First-principles data

At the r2SCAN level, an O atom (bonded to 2 In and 1 Ga; 2.80 Å from the defect) at an O vacancy holding one H (charge -1; as H on metal; the missing O was bonded to 2 In and 1 Ga; nearest metals In at 1.4 Å, In at 2.1 Å, Ga at 2.7 Å, Ga at 3.2 Å and Zn at 3.2 Å) in a-InGaZnO$_{4}$ at a low density of 5.53 g/cm³ (remark: such values missed their lab check; a learned potential made the glass; it may ionize in a larger cell; metals trap two of the electrons, and in HSE06 such forms are almost never as stable as charge +1) shows a ¹⁷O NMR quadrupolar coupling parameter C_Q of 4.22 MHz and an EFG asymmetry parameter η of 0.40.